DFT results

The etch step (*O)SiF3 + HF(g) + MeOH(g) → *OH + CH3OH(g) + SiF4(g) (HF breaking the last Si-O back bond, with MeOH as the proton's relay; once the site has reacted with 2 HF) on amorphous SiO<sub>2</sub> with a surface OH density of 4.1 nm⁻² (at the Si that starts bonded to F at 1.56, F at 1.57, F at 1.57 and O at 1.60 Å, whose 1.60 Å bond breaks, 1.45 nm² cell) was studied in RPBE//r2SCAN+rVV10 (remark: not checked against measurements; a better way to the gas may need less; one patch of a glass that a learned potential made; one site of one small amorphous model; the surface is metastable, as it has a lower form), where its desorption energy of both gaseous products equals -0.24 eV. Within rev-vdW-DF2//r2SCAN+rVV10, the etch step *Zr + *OH + HF(g) + HF(g) → *Zr-F + HF(g) + H2O(g) (HF turning OH into H2O, with a second HF as the proton's relay) on hydroxylated monoclinic ZrO2(001), with 7.5 bridging OH per nm² (1.07 nm² cell) (remark: not checked against measurements; a better way to the gas may need less) is found to have a desorption energy of both gaseous products of 1.77 eV.